First-principles data

YMgRh2Ge2 (yttrium magnesium rhodium germanide) [#164] / r2SCAN / nearest neighbours (Rh–Ge) 2.53 Å / nearest neighbours (Mg–Rh) 2.64 Å / nearest neighbours (Y–Ge) 3.03 Å
LiThF5 (lithium thorium fluoride) [#88] / r2SCAN / quadrupole coupling size (Th) 1604 MHz / highest NQR line (Th) 435 MHz